Computed values

Au₅Cu, (010)-oriented film, about 8 Å thick ({11-20} on the underlying hexagonal axes), with Ag for the outermost Au
functional: optPBE-vdW
remark: doubtful
mean density of states in a window of roughly ±0.2 eV centred on EF: 0.385 states/eV per atom

LiLuS₂ (No. 141)
functional: WC
mh* (harmonic average over directions): 0.503 m0

Ti₅VRh₆ (001) surface (No. 71), 6.0 Å film
functional: BEEF-vdW
workfunction: 4.48 eV

B₄PAsSb₂ (112̄0) surface (No. 160), 3.5 Å film
functional: r2SCAN meta-GGA
surface energy: 0.88 J/m2

CoCu₂Al₃ (112̄0) surface (No. 156), 8.2 Å film
functional: HSE06 hybrid DFT
workfunction: 4.15 eV

beta-TaNO
functional: r2SCAN meta-GGA
formation energy from the elements: -2.18 eV atom⁻¹

MnCo₈ (No. 139)
functional: PET-OMat-S (machine-learned potential)
K0: 155 GPa

PdSe₆I₂ (No. 2), two-dimensional crystal, 1 layer
functional: r2SCAN+D3(BJ)
formation energy from the elements: -0.09 eV atom⁻¹

Hf₃N (No. 182), Mo substituting for Hf, 1 in 18
functional: HSE06 hybrid DFT
mean density of states in a window of roughly ±0.4 eV centred on EF: 0.366 states/eV per atom

Hf₄MoC₅ (No. 166), Ti substituting for Hf (site 1 of 2), 1 in 16
functional: GGA-PBEsol
remark: doubtful: the cells may differ in a second way, such as a distortion that only some of them made, so their differences needn't come from the stated change
mean density of states in a window of roughly ±0.4 eV centred on EF: 0.236 states/eV per atom

CdZn₂Te₃ (No. 20), Ga substituting for Zn (site 2 of 2), 1 in 8
functional: DFT-LDA
calculated widest DOS gap near the Fermi level EF: 0.585 eV
calculated electronic gap between occupied and empty levels: 0.000 eV

BaCa₂Mg (No. 123)
functional: WC
mean density of states in a window of roughly ±0.2 eV centred on EF: 1.323 states/eV per atom
average Fermi velocity: 2.629 10⁵ m/s

CdHg2Zn2S5 (R3m), (11-20) surface, 6.0 Å film
functional: GGA-PBEsol
surface energy: 0.35 J/m2

Sr2Au4AlSn3 (P-4m2), Ba substituting for Sr, 1 in 6
functional: GGA-PBEsol
mean density of states in a window of roughly ±0.4 eV centred on EF: 0.397 states/eV per atom

Nb₅SnGe₂ (No. 69)
functional: rev-vdW-DF2
mean density of states in a window of roughly ±0.4 eV centred on EF: 0.466 states/eV per atom

AuCu₃Sn₂Bi₂ (112̄0) surface (No. 156), 4.3 Å film
functional: r2SCAN meta-GGA
surface energy: 0.59 J/m2

Ba₅Co₅O₁₄ (No. 164)
functional: GGA-PBEsol
formation energy from the elements: -1.89 eV atom⁻¹

La2Ir2Pt2P3 (I-4m2)
functional: PET-MAD-S 1.6 (machine-learned potential)
Hill-averaged shear modulus GH: 56.22 GPa
aggregate Young's modulus Y (VRH): 147.9 GPa
C11: 216.9 GPa
C12: 95.55 GPa
C13: 92.64 GPa
C33: 208.4 GPa

Ca₂PtAu (No. 123)
functional: GGA-PBEsol
K0: 66 GPa

CuInTe2 (R3m), neutral Cu interstitial, 28-atom cell
functional: DFT-LDA
mean density of states in a window of roughly ±0.4 eV centred on EF: 0.201 states/eV per atom

Y₅PdCu₄ (101) surface (No. 123), 10.1 Å film
functional: r2SCAN meta-GGA
calculated energy band gap: 0.00 eV

SrInSn₄ (010) surface (No. 71), 14.0 Å film
functional: MS-PBEl
mean density of states in a window of roughly ±0.2 eV centred on EF: 0.444 states/eV per atom

Ta₅GaB₂ (No. 69), C substituting for B, 1 in 8
functional: optB86b-vdW
mean density of states in a window of roughly ±0.4 eV centred on EF: 0.446 states/eV per atom

UPdGa (P-62m), (10-10) surface, 11.7 Å film
functional: DFT-LDA
mean density of states in a window of roughly ±0.2 eV centred on EF: 2.223 states/eV per atom
spin polarization near the Fermi level: 69.47 %
maximum spin magnetic moment on a single atom: 2.245 Bohr magnetons